{"formula": "otherwise H-covered Si(110)", "case": "reaction AlCl3(g) → AlCl2* + Cl* (dissociative adsorption) at two bonded surface atoms (bare Si and bare Si), 1.25 nm² cell", "xc": "HSE06-D3(BJ)//r2SCAN+rVV10 with a ωB97M-V cluster correction", "remark": "r2SCAN+rVV10 missed its lab check on barriers; a higher saddle may lie on the way; the saddle covers only a later part of the step", "activation energy from the start of the reaction path [eV]": 0.04, "transition-state energy relative to the separated reactants [eV]": -2.19, "Ea,rev [eV]": 0.01}
{"formula": "amorphous hydrogenated silicon carbide (a-SiC:H) containing 42 at.% hydrogen (Si40C44H60 model)", "case": "one He atom, at the diffusion-path bottleneck for a single cell, surrounding ring of 9 Si and 9 C, nearest atom of the undisturbed glass 1.66 Å from the centre, closest gas–glass pair He–H at 1.94 Å", "xc": "rev-vdW-DF2 on r2SCAN+rVV10 geometries", "remark": "not checked against measurements; the glass is a bond-switching model", "activation energy for permeation, from the gas phase to the top of the easiest path through the glass [eV]": 0.61, "percolation barrier for diffusion through the glass, measured from the deepest site [eV]": 0.68}
{"formula": "bare amorphous InGaZnO4 substrate", "case": "surface Zn atom (bonded to 3 O, and to Cl of the adsorbate; 1.2 Å below the adsorbate-free surface's top heavy atom) beside intact adsorbed SiCl4, areal coverage of 0.86 per square nanometer", "xc": "r2SCAN ΔSCF on r2SCAN+rVV10 geometries", "remark": "its lab check passed, but had no case like this; one small patch, and a learned potential made the glass; its calibration, in a metal, may not carry over; at best metastable, as a reacted form is lower", "binding energy Eb of the zinc 2p3/2 level with respect to the vacuum level of the surface without adsorbates (calibrated to one measured line) [eV]": 1028.30}
{"formula": "C2/m β-Ga2O3 with 4.17% Ge-for-Ga substitution (1.6×10²¹ dopants per cm³)", "case": "periodic array of neutral dopants, site beside 4 O, at the undoped r2SCAN lattice, site symmetry m", "xc": "r2SCAN meta-GGA", "remark": "not checked against measurements; another form is close in energy, and other methods may prefer it", "lattice strain along a if the cell were freed [%]": 0.453, "lattice strain along b if the cell were freed [%]": 0.166, "lattice strain normal to a and b if the cell were freed [%]": 0.239, "dopant lattice expansion coefficient β = (Δa/a)/N [Å3]": 1.80, "computed bandgap variation arising from impurity-induced lattice strain alone [eV]": -0.069}
{"formula": "gas-phase ligand-exchange reaction MoF5 + SiH2Cl2 → MoClF4 + SiH2ClF", "xc": "PW6B95-D3(BJ)//ωB97X-D3(BJ)", "remark": "not checked against measurements", "ΔrH(298 K) [kJ mol⁻¹]": -50.5}
{"formula": "conversion of aqueous [PtCl3(OH)3]²⁻ to [PtCl4(OH)2]²⁻ and H2O by H⁺ and Cl⁻ ions", "xc": "DLPNO-CCSD(T)/CBS//B3LYP-D4 plus ωB97M-V/SMD solvation with no outer waters and a literature proton hydration energy", "remark": "not checked against measurements, and ωB97M-V/SMD's mean absolute error on binding constants is 8.1 log units", "decadic logarithm of Keq at 25 °C": 15.9}
{"formula": "amorphous Al2O3 with 7.2 OH per nm²", "case": "tricarbonyl(cycloheptatriene)molybdenum adsorbed on a full inhibitor layer of ethanol (bound by EtOH + OH* → C2H5O* + H2O; 5.4 per nm²), 1.11 nm² cell", "xc": "transition-state theory on rev-vdW-DF2//r2SCAN+rVV10", "remark": "not checked against measurements; one patch of a glass that a learned potential made; the slab has a lower form; with estimated vibrations", "log10(k_des/s⁻¹) for molecular desorption at 150 °C": 12.6}
{"formula": "Hf0.5Zr0.5O2 in the polar orthorhombic Pca2_1 structure with La replacing 12.5% and Si replacing 6.25% of the cations, charge-balanced by vacancies on 3.12% of the O sites", "case": "zero stress, one Hf13Zr13La4Si2O62 special quasirandom structure (SQS)", "xc": "r2SCAN+rVV10", "direction-averaged clamped-strain static permittivity": 25.1, "long-axis (a) static dielectric constant, strain-clamped": 24.6, "static dielectric constant along b at fixed strain": 24.0, "static dielectric constant along the polar c axis at fixed strain": 26.7}
{"formula": "interstitially dissolved O at the Σ3 (111)[1-10] symmetric tilt grain boundary in CsCl-type NiAl", "case": "solute coverage 1.76 atoms/nm²", "xc": "r2SCAN meta-GGA", "min. O-Al interatomic distance, d_min [Å]": 1.86, "min. O-Ni interatomic distance, d_min [Å]": 2.02, "q_Bader(O solute) [e]": -1.66, "Δδn (normal expansion, relative to clean GB) [Å]": 0.05}
{"formula": "gas-phase reaction [Li(OiPr)]2 → 2 Li(OiPr)", "xc": "ωB97M(2)//PBE0-D3(BJ)", "remark": "not checked against measurements", "Δ_dissH(298 K) [kJ mol⁻¹]": 236.3}
{"formula": "palladium cluster (n = 6) on a bare GaN(10-10) substrate", "case": "adsorbed without reacting with the surface", "xc": "HSE06+D3(BJ)//r2SCAN+rVV10", "remark": "the same calculation in r2SCAN+rVV10 missed its lab check; a larger cell may hold a lower, longer shape", "energy of the heaped or upright form less the flat-lying form [eV]": 0.13}
{"formula": "bare Cu(100) substrate", "case": "ordered monolayer of the carboxylic acid C5H10O2 (R-COOH → RCOO* + ½ H2, R = butyl)", "xc": "optB88-vdW on rev-vdW-DF2 geometries", "remark": "this kind of calculation missed its lab check", "energetically most favorable coverage on a per-molecule basis (out of 3.94, 4.51 and 5.26) [molecules/nm²]": 5.26}
{"formula": "(100) face of iridium with one cobalt atom incorporated substitutionally in its first atomic layer", "xc": "r2SCAN+rVV10 on rescaled rev-vdW-DF2 geometries", "remark": "the same calculation in rev-vdW-DF2 missed its lab check on pure metals; the real surface reconstructs, unlike this one", "formation energy of substitutional Co with respect to elemental solid Ir and ferromagnetic bulk Co [eV]": -0.06, "energy change on moving the impurity to this site from an equivalent site 3.8 Å below the surface [eV]": -0.23}
{"formula": "gaseous TaCl3(OEt)", "case": "name: trichloro(ethoxo)tantalum", "xc": "binary-encounter-Bethe (BEB) theory on Hartree-Fock orbitals with an ωB97M-V threshold", "remark": "not checked against measurements; Hartree-Fock's electronic state may differ from DFT's", "peak electron-impact TICS [Å²]": 19.3, "position of the maximum in the electron ionisation cross-section [eV]": 76}
{"formula": "clean tungsten (110) surface", "case": "reaction Ru(EtCp)2 → C14H17Ru* + H* (by C-H scission; Ru(EtCp)2 = bis(ethylcyclopentadienyl)ruthenium) at a full inhibitor layer of pyridine (bound by pyridine → C5H4N* + ½ H2; 4.7 per nm²), less one molecule per cell,, 1.48 nm² surface unit cell", "xc": "r2SCAN+rVV10", "remark": "the inhibitors move aside, over an unknown barrier", "transition-state Bader charge of the reacting C atom [e]": -0.26, "transition-state Bader charge of the reacting H atom [e]": -0.16}
{"formula": "porous methylated silica glass (SiCOH) containing two CH3 groups per three Si (modeled by Si27C18O45H54)", "case": "one CH4 molecule, at the migration bottleneck of one glass model, centred 2.71 Å from the nearest atom before gas insertion, tightest contact 2.41 Å from guest H to host H", "xc": "r2SCAN+rVV10", "remark": "not checked against measurements; the glass is a bond-switching model; the gas only turns or shifts at the saddle; one of the path's saddles is unconfirmed, so the barrier may be too low; a lower path may be missing", "activation energy for permeation, from the gas phase to the top of the easiest path through the glass [eV]": -0.11, "percolation barrier for diffusion through the glass, measured from the deepest site [eV]": 0.12, "ZPE correction to the activation energy of permeation [eV]": 0.03}
{"formula": "amorphous indium gallium oxide (3:1 In:Ga) with one O replaced by F", "case": "site: O, original bond lengths: O–Ga 1.89 and 1.98 Å, O–In 2.15 and 2.45 Å", "xc": "HISS", "remark": "a learned potential made the glass; not checked against measurements; one site in one model", "ΔE_rxn of O vacancy filling (½F2 reference, charge 0 → +1, EF = EC, negative when favored) [eV]": -5.14, "ΔE_rxn of O vacancy filling (½F2 reference, charge +2 → +1, EF = EC, negative when favored) [eV]": -4.14}
{"formula": "quartz (silicon(IV) oxide)", "sg": "P3221", "case": "interstitial Fe (Fe_i), spin state with total moment 3 μB for defect charge +1 and 4 μB for defect charge 0, metastable form of the defect at charge +1", "xc": "HSE06 hybrid DFT", "(1+/0) charge transition level above the VBM [eV]": 6.18, "(1+/0) charge transition level below the CBM [eV]": 1.64}
{"formula": "gas-phase dissociation Ga(acac)3⁺ → Ga(acac)2 + acac⁺ (rearranged)", "case": "acac: acetylacetonato", "xc": "ωB97M-V//ωB97X-D3(BJ)", "remark": "not checked against measurements", "ΔE of dissociation at 0 K [eV]": 5.03}
{"formula": "gas-phase reaction BiH2(NHtBu) → BiH2 + NHtBu", "xc": "CCSD(T)//PBE0-D3(BJ)", "remark": "not checked against measurements", "enthalpy of bond dissociation at 298 K [kJ mol⁻¹]": 194.0}
{"formula": "self-trapped-hole peroxide state (q = +2) in a-In-Ga-Zn-O with In:Ga:Zn = 4:1:1", "case": "within a few Å of a VBM O site, initial bonds: O–In 2.05 Å, O–In 2.11 Å, O–In 2.15 Å", "xc": "HISS", "remark": "a learned potential made the glass; not checked against measurements, and a related check on crystals missed; one site in one model", "(2+/0) charge transition level below the CBM [eV]": 1.81, "(2+/0) charge transition level above the VBM [eV]": 1.40}
{"formula": "zinc-blende GaP", "sg": "F-43m", "case": "vacancy of Ga next to a vacancy of P, charge +1, spin 1/2, about Cs symmetry, nucleus: Ga with 4 P at 2.34 to 2.38 Å, 2.35 Å from the atom with the most spin, mean of 2 alike", "xc": "DD-PBE0 on HSE06 geometries", "Voronoi atomic spin population ρ [electrons]": 0.015}
{"formula": "gaseous MoCl2(CO)3", "case": "name: tricarbonyldichloromolybdenum", "xc": "B2GP-PLYP-D3(BJ)//ωB97X-D3(BJ)", "remark": "a ground state's spin is unsure", "S–T gap E_triplet − E_singlet (without ZPVE) [eV]": 0.18}
{"formula": "the aqueous cleavage of the Si-F bond of Si(SiH3)3-F (a cluster model of silicon after a halogen's etch) by OH⁻", "case": "6 further explicit waters, etchant at 1 mol/L, associative path", "xc": "r2SCAN-D4/SMD//B3LYP-D4", "remark": "this method missed its lab check", "ΔG(separated reactants → reactant complex) at 25 °C [kJ mol⁻¹]": 23.9, "ΔG(INT) vs. separated reactants (adduct, 25 °C) [kJ mol⁻¹]": -5.7, "free energy of the second transition state (Si–F bond breaking) relative to the isolated reactants at 25 °C [kJ mol⁻¹]": -8.6, "ΔG of the product complex vs. separated reactants (25 °C) [kJ mol⁻¹]": -33.5}
{"formula": "gaseous AlH(OMe)2⁺", "case": "doublet, cation of: hydridodimethoxoaluminium", "xc": "ωB97X-D3(BJ)", "q_Hirshfeld(Al) [e]": 0.81, "partial charge (Hirshfeld) of the lone H on central Al [e]": -0.08, "lowest net charge (Hirshfeld) on an individual methoxido ligand [e]": -0.13, "highest Hirshfeld charge on a methoxy ligand [e]": 0.41, "Al Hirshfeld spin population": 0.02, "unpaired spin population on the terminal H of the central Al from Hirshfeld analysis": 0.00}
{"formula": "a-GaZnO (Ga:Zn = 5:1)", "case": "O atom (bonded to 2 Ga and 1 Zn at 1.83 to 1.98 Å), pristine, quenched model 1", "xc": "r2SCAN meta-GGA", "remark": "such values missed their lab check; a learned potential made the glass", "¹⁷O quadrupolar coupling constant C_Q [MHz]": 4.64, "asymmetry ηQ of the quadrupole coupling tensor": 0.65}
{"formula": "sinoite (disilicon dinitride oxide)", "case": "C–H complex (C_N–H_i), charge -1, spin 1/2, about C1 symmetry, nucleus: Si with 1 O at 1.63 Å, 2 N at 1.73 to 1.75 Å and 1 C at 1.77 Å, 2.65 Å from the atom with the most spin", "xc": "DD-PBE0 on HSE06 geometries", "remark": "this charge is never the stable one", "Voronoi atomic spin population ρ [electrons]": 0.027}
{"formula": "gas-phase dissociation InMe(OAc) → InMe + OAc", "xc": "ωB97M-V//ωB97X-D3(BJ)", "remark": "not checked against measurements", "BDE(0 K) [eV]": 2.96}
{"formula": "Zr9Pt11", "sg": "I4/m", "case": "geometry optimized at the r²SCAN level", "xc": "LAK + Boltzmann transport with a constant relaxation time", "remark": "the same calculation in r2SCAN missed its lab check on Hall coefficients for a constant mean free path; the mean Hall coefficient's sign depends on the scattering that is assumed", "ordinary RH at 295 K (H ∥ a, low-field limit, negative if electron-like) [×10⁻¹⁰ m³/C]": -1.93, "normal Hall coefficient at 295 K in a weak magnetic field parallel to c (negative for n-type conduction) [×10⁻¹⁰ m³/C]": 4.58, "orientationally averaged weak-field ordinary Hall coefficient at 295 K [×10⁻¹⁰ m³/C]": 0.244}
{"formula": "cobalt monosilicide (CoSi)", "sg": "P213", "case": "freestanding [110]-oriented nanowire, 0.55 nm in diameter,, 14 atoms per unit cell, composition Co7Si7, T = 300 K, transport along the wire axis", "xc": "RPBE on rescaled r2SCAN geometries", "remark": "not checked against measurements; partly reconstructed from the ideal cut", "ballistic Landauer conductance at μ − EF = -0.2 eV [G₀]": 1.50, "ballistic Landauer conductance at μ − EF = -0.1 eV [G₀]": 1.41, "ballistic Landauer conductance at μ − EF = +0.1 eV [G₀]": 0.970, "ballistic Landauer conductance at μ − EF = +0.2 eV [G₀]": 0.508}
{"formula": "La3Cu4P4O2", "sg": "I4/mmm", "case": "geometry optimized at the r²SCAN level", "xc": "DFT (PBEsol)", "average carrier speed at the Fermi level [×10⁵ m/s]": 4.72}
{"formula": "the product complex of the gas-phase ligand exchange WOF4 + Al(CH3)3 → WO(CH3)F3 + Al(CH3)2F", "case": "singlet", "xc": "ωB97X-V", "r(F–Al) for the extra bond linking the two reactants [Å]": 1.88, "Mayer bond index of the additional F–Al bond joining the two reactants": 0.50, "net Hirshfeld charge on the first reactant moiety [e]": -0.10}